Simulation summary

The removal of one surface atom as SiCl4(g) on initially bare Si(100), with buckled dimers (p(2×2)), after adsorbing 6.8 Cl per nm² (1.18 nm² cell) was studied in r2SCAN+rVV10 (remark: not checked against measurements; an upper bound), where its minimum removal energy over the sites sampled, any ligands coming from the surface equals 5.93 eV.